First-principles data

| Compound | System | Method | Remark | Surface-modification-induced change in vacuum level relative to the electrostatic potential at the slab center [eV] |
|---|---|---|---|---|
| α-quartz SiO2(10-10) with 7.6 vicinal silanols per nm², after adsorbing 4.6 HF per nm² | 1.31 nm² cell | rev-vdW-DF2//r²SCAN+rVV10 | - | 0.22 |
| diamond(100)-(2×1), with one H on each dimer atom, after replacing 11.9 H per nm² by Cl | lateral cell area of 1.01 nm² | r²SCAN+rVV10 | this method missed its lab check on level shifts | 2.42 |
| initially adsorbate-free monoclinic WO3(001) after uptake of 5.5 HBr per nm² | lateral cell area of 1.08 nm² | RPBE//r²SCAN+rVV10 | - | -0.22 |
| β-Si3N4(0001) with 6.0 OH and 6.0 NH per nm², after adsorbing 4.0 HCl per nm² | lateral cell area of 1.50 nm² | HSE06//r²SCAN+rVV10 | a rebuilt layer, which a real surface needn't reach; the starting surface has a lower form | 0.19 |
| hydroxylated anatase TiO2(001), with 4.7 terminal OH per nm², after replacing 4.7 OH per nm² by Cl | lateral cell area of 1.28 nm² | r²SCAN+rVV10 | - | 0.70 |
| TiO2-terminated tetragonal SrTiO3 (001), bare before modification, with 0.8 O/nm² substituted by 2 Br each | lateral cell area of 1.21 nm² | HSE06//r²SCAN+rVV10 | - | 0.92 |
| OH-covered m-ZrO2(001) with 7.5 nm⁻² bridge-bonded OH, after one-for-one Cl-for-OH exchange of 3.7 OH nm⁻² | lateral cell area of 1.07 nm² | HSE06//r²SCAN+rVV10 | - | 0.83 |
| I/Ge(100), coverage 4.7 I nm⁻², adsorbed on the clean p(2×2) buckled-dimer reconstruction | lateral cell area of 1.28 nm² | rev-vdW-DF2//r²SCAN+rVV10 | r2SCAN+rVV10 missed its lab check on level shifts | 0.64 |
| fluorinated hexagonal La2O3(0001) model with F, restructured, after 5.0 O per nm² were each replaced by 2 F | lateral cell area of 1.20 nm² | HSE06//r²SCAN+rVV10 | - | 0.66 |
| rearranged, initially bare β-Ga2O3(010) with 7.3 O/nm² each replaced by 2 F | lateral cell area of 1.37 nm² | rev-vdW-DF2//r²SCAN+rVV10 | a rebuilt layer, which a real surface needn't reach | 0.71 |
| (0001) surface of GaN, three quarters of its topmost gallium atoms capped by NH2 and the remainder by NH3, after exchanging 8.6 NH2 per square nanometer for chlorine | lateral cell area of 1.05 nm² | RPBE//r²SCAN+rVV10 | the polar slab has an unscreened field | 1.85 |
| I-substituted H/4H-SiC(0001) (one H atop each outermost Si, 3.1 H per nm² replaced) | lateral cell area of 0.98 nm² | rev-vdW-DF2//r²SCAN+rVV10 | on the hexagonally stacked one of this polytype's two terraces; r2SCAN+rVV10 missed its lab check on level shifts | 0.22 |
| clean GaAs(110) surface after uptake of 8.9 F atoms/nm² | lateral cell area of 1.35 nm² | HSE06//r²SCAN+rVV10 | a rebuilt layer, which a real surface needn't reach; r2SCAN+rVV10 missed its lab check on level shifts | 1.37 |